r²SCAN molecular dynamics predicts that the recoil ejection of SiF from the surface of Si(100)(2×1) with H–Si–Si–H dimers after replacement of H by F to a coverage of 3.4 × 10¹⁴ atoms/cm² (single 8.689 eV recoil event, entire SiF fragment knocked perpendicularly away from the surface, initially held by 3 Si–Si bonds with its Si atom 1.51 Å lower than the highest atom, lateral cell area 1.18 nm², 0 K) has a net spin moment inside the atomic spheres of the SiF at 101.8 fs of 0.00 μB, a net spin moment inside the atomic spheres of the SiF at 128.8 fs of 0.22 μB and a net spin moment inside the atomic spheres of the SiF at 160.3 fs of 0.27 μB.